First-principles data

| formula | method | shortest Cd-Cl distance (centre to ligand) [Å] | longest Cd-Cl distance (centre to ligand) [Å] | intrinsic atomic orbital charge on the central Cd [e] | Bader charge on the central Cd [e] | distance between the two central atoms [Å] |
|---|---|---|---|---|---|---|
| gaseous [CdCl2]2 | PBE0-D3(BJ) | 2.289 | 2.487 | 1.37 | 1.13 | 3.533 |